{"formula": "sulvanite-type copper tantalum telluride", "xc": "HSE", "calculated widest band gap in the vicinity of the Fermi level [eV]": 1.788, "calculated HOMO-LUMO energy gap ΔEHL [eV]": 1.788}
{"formula": "gallium aluminum arsenide (Ga3AlAs4)", "sg": "Pmm2, #25", "xc": "LAK", "calculated widest band gap in the vicinity of the Fermi level [eV]": 1.684, "calculated HOMO-LUMO energy gap ΔEHL [eV]": 1.684, "observed": "Ga0.75Al0.25As (alloy, F-43m): band gap = 1.81 eV (film, 300 K, direct, reflectivity)"}